DFT results

BiNbO₄ (space group C2, #5) by r2SCAN, at 0 K, by one route → spontaneous polarization 115.7 μC cm⁻²
α2-Ti₃Al by DFT-r2SCAN → calculated electronic band gap 0.00 eV [experiment: band gap = 0 eV (metallic, no gap)]
InCrBr3 (space group C2/c) by r2SCAN+rVV10 → calculated density 4.65 g/cm3, decomposition energy ΔE_d (compound minus competing phases) 22 meV atom⁻¹, cohesive energy 3.03 eV atom⁻¹
BaAu2TiS4 (space group I222) by DFT-HSE06 → calculated min. direct gap 1.52 eV